Computed values

At the evGW0@PBEsol level, Hf2TeSeH2Br2 in Pm shows an onset of strong absorption (10 per μm) of 2.960 eV, a reflectance at 589 nm of 24.24 %, a refractive index at 589 nm of 2.940, an extinction coefficient at 589 nm of 0.000, a refractive index at 193 nm of 2.374 and an extinction coefficient at 193 nm of 2.023.
According to rVV10, fluorobenzoic acid in P21 has a volume of 9.6 Å³/atom.
According to GGA-PBEsol, ordered Mg0.8Zn0.2S in R3m has an elastic constant C13 of 41.23 GPa, an elastic constant C33 of 104.7 GPa, an elastic constant C44 of 16.41 GPa, a Poisson's ratio (Hill average) of 0.353, a longitudinal speed of sound in a polycrystal of 6.000 km/s and a transverse speed of sound in a polycrystal of 2.860 km/s.
At the MGGAC level, magnesiochromite (magnesium chromite) (remark: not the ground state) shows a magnetic moment of 0.86 μB/atom.